Simulation summary

Gd2NiPt (Amm2) by r²SCAN => shear elastic modulus 27 GPa, tensile modulus 75 GPa
RbBaBi (P6_3/mmc) by r²SCAN+rVV10 => total magnetic moment per atom 0.0 μB per atom